First-principles data

## gas-phase reaction ZrCl(OH)3 → ZrCl(OH)2 + OH
a collision-limit estimate on ωB97M-V//PBE0-D3(BJ) results
remark: not checked against measurements
upper bound on log10(k∞/s⁻¹) at 200 °C: -40.3
upper bound on log10(k∞/s⁻¹) at 300 °C: -30.3
upper bound on log10(k∞/s⁻¹) at 400 °C: -23.3

## gas-phase reaction [Zn(CF3)2]2 → 2 Zn(CF3)2
a collision-limit estimate on ωB97M-V//PBE0-D3(BJ) results
remark: not checked against measurements; the dimer is a loose pair; at the collision or kT/h limit
upper bound on log10(k∞/s⁻¹) at 300 °C: 13.1